We ran transition-state theory on HSE06-D3(BJ)//r²SCAN+rVV10 with a ωB97M-V cluster correction on the reaction AsH2C(CH3)3(g) → AsHC(CH3)3* + H* (dissociative adsorption) at the two atoms of one dimer (bare Si and bare Si) on otherwise chlorine-covered, 2×1-reconstructed (001) surface of silicon (computational cell spanning 2.36 nm^2) (remark: r2SCAN+rVV10 missed its lab check on barriers) and found that its log10 of the first-order rate constant in s⁻¹ for barrier crossing from the adsorbed state at 400 °C is 5.5, its log10 of the first-order rate constant in s⁻¹ for barrier crossing from the adsorbed state at 600 °C is 7.2, its log10 of the first-order rate constant in s⁻¹ for barrier crossing from the adsorbed state at 800 °C is 8.3 and its log10 of the first-order rate constant in s⁻¹ for barrier crossing from the adsorbed state at 1000 °C is 9.1.